First-principles data

Ge2TeSe in Pm, monoclinic / r2SCAN / shear modulus: 21 GPa / Young's modulus: 51 GPa
Fe2RhPt4Cu intermetallic in P4mm, tetragonal / r2SCAN / shear modulus: 93 GPa / Young's modulus: 245 GPa